[PBEsol] MgPtPd₄ (#65): lowest zone-centre optic mode frequency (negative when imaginary) = 115.0 1/cm
[mBEEF] Hf₄Co₇Ge₆ (#229), Ni replacing Co (6-fold site), 1 in 14 (remark: doubtful: it includes the strain energy of another functional's geometry): substitution energy = 0.1 eV
[r2SCAN] CsAsF4 (C2): me* = 1.35 m₀
[LDA] KH₂NiPO₅ (100) (#31), 11.0 Å film (remark: doubtful: it includes the strain energy of another functional's geometry): specific surface energy = 0.6 J/m^2